Computed values

According to r2SCAN meta-GGA, CsScV2O7 (space group R3m) has an energy above the convex hull of competing phases of -14 meV/atom.